Simulation summary

With DFT-r2SCAN, we obtain for Na5Cr2Nb3O10 (R3m) a magnetic moment per atom of 0.00 Bohr magnetons per atom. Calculations on YGaAl (P-6m2) with DFT-r2SCAN yield a magnetic moment per atom of 0.00 Bohr magnetons per atom.